Simulation summary

[r2SCAN+rVV10] clean Ge(111)-2×2 with adatoms, neutral Sb atom on Ge's site, 1.66 nm² cell (remark: its electronic state is in doubt): average antimony–host bond length (antimony in the second atomic layer) = 2.67 Å